Simulation summary

At the PBEsol level, a (0001) film of Pt2Cu (about 13 Å thick, with Au for the outermost Pt) (remark: doubtful) shows a work function of 5.1 eV. According to vdW-DF-cx, BaGe2Mg2Zn2 (space group R-3m, No. 166) has a density of states within about 0.2 eV of the Fermi level of 0.248 states/eV per atom. According to LDA, HfTiV2Ge2 (space group I4mm) has a density of states within about 0.4 eV of the Fermi level of 0.643 states/eV per atom. According to optB88-vdW, CrAlF6 (space group R-3) has a largest spin moment on one atom of 2.719 μB. According to HISS, NbRh5Zr6(0 0 1) (space group Immm, No. 71) (20.6 Å slab) has a calculated band gap of 0.0 eV. At the PET-OMat-S (machine-learned potential) level, Rh5InAl4 (space group P4/mmm) (remark: without LO-TO splitting) shows a highest zone-center phonon frequency of 389 cm⁻¹. At the r2SCAN level, AgBiSn(11-20) (space group R-3m, No. 166) (4.5 Å slab) shows a mean distance to the nearest neighbour of 2.831 Å, a distance between the film's outermost nuclei of 2.786 Å and a shortest distance between two atoms of 2.686 Å. At the SG4 level, a nanosheet of Mo3S2Se3Te (space group Cm, No. 8) (1-layer) (remark: doubtful) shows an ionization potential of 5.0 eV.